First-principles data

| compound | system | theory | remark | permeation barrier (highest point on the lowest-barrier path through the glass, relative to the free gas) [eV] | bottleneck energy of the easiest diffusion path through the glass, relative to the most stable site [eV] |
|---|---|---|---|---|---|
| amorphous Si-O-C network in which 9% of the atoms are C and none are H (model stoichiometry Si<sub>42</sub>C<sub>10</sub>O<sub>64</sub>) | one He atom, at one cell's bottleneck, in a ring of 7 Si and 7 O atoms, centred 2.3 Å from the nearest atom of the undisturbed glass, closest contact He to O 2.38 Å | rev-vdW-DF2 on r2SCAN+rVV10 geometries | not checked against measurements; the glass is a bond-switching model | 0.16 | 0.21 |